First-principles data

According to a collision-limit estimate on ωB97M(2)//PBE0-D3(BJ), the gas-phase reaction MnCp(CO)2(CNMe) → MnCp(CO)(CNMe) + CO (CNMe: methyl isocyanide) (remark: not checked against measurements; far from the other functionals) has a log10 of an upper bound on the high-pressure rate constant in s⁻¹ (200 °C) of -13.6, a log10 of an upper bound on the high-pressure rate constant in s⁻¹ (300 °C) of -7.8 and a log10 of an upper bound on the high-pressure rate constant in s⁻¹ (400 °C) of -3.7.

According to scalar-relativistic r2SCAN, an isolated system of one neutral copper atom and one neutral indium atom (most stable electronic state found) has a highest occupied orbital energy (0.7 Å apart) of -5.62 eV, a highest occupied orbital energy (0.8 Å apart) of -5.84 eV, a highest occupied orbital energy (0.9 Å apart) of -5.71 eV, a highest occupied orbital energy (1 Å apart) of -5.71 eV, a highest occupied orbital energy (1.1 Å apart) of -4.98 eV and a highest occupied orbital energy (1.2 Å apart) of -4.53 eV.